Simulation summary

compound  symmetry  system  theory  remark  result
Ti₃Ir₂NiIn₂Al  -  slab model of the (010) surface, thickness ≈ 13 Å, indices referred to the ordered cell, Ga substituted for the outermost In  GAM  -  vacuum work function 4.11 eV
ordered Mg₀.₂₅Zn₀.₇₅S  No. 215  Bi replacing S (Bi_{S}), substitution level 1/16  LAK  doubtful: it includes the strain energy of another functional's geometry  ΔE_sub 4.41 eV